[rigid-ion Morse (force field)] tetragonal BaCaZr2O6 [I-42m] (remark: doubtful): E_mix (ref. BaZrO3 and CaZrO3, both I4/mcm) = 21.75 meV per atom